{"compound": "Si2CN4", "space_group": "Aea2", "system": "Be on C's site", "method": "DD-RSH-CAM", "remark": "this charge state isn't settled", "r_min(Be–N), charge state q = +4 [Å]": 1.74, "off-centre displacement of the Be atom at charge +4 [Å]": 3.54, "r_min(Be–N), charge state q = +3 [Å]": 1.68, "off-centre displacement of the Be atom at charge +3 [Å]": 3.11, "r_min(Be–N), charge state q = 0 [Å]": 1.46, "off-centre displacement of the Be atom at charge 0 [Å]": 0.27}